First-principles data

fluorinated (001) surface of monoclinic HfO$_2$ with a bridging F coverage of 7.6 nm⁻², surface Hf atom (bonded to 4 O and 2 F, and to Cl of the adsorbate; 1.1 Å below the adsorbate-free surface's top heavy atom) beside intact adsorbed ZrCl4, at a coverage of 0.95/nm² by PBEsol ΔSCF on r2SCAN+rVV10 geometries (remark: its lab check passed, but had no case like this; one of several forms of this termination; the surface is metastable, as it has a lower form; its calibration, in a metal, may not carry over; less sure for a transition metal in a compound) → Hf 4f7/2 BE (vs. E$_{vac}$ of the adsorbate-free surface, one-point calibration to experiment) 22.55 eV